r2SCAN predicts that Sc3InN4 (space group Cmmm) has an energy relative to the C2/m order with 42% unlike pairs of 2.449 meV/atom.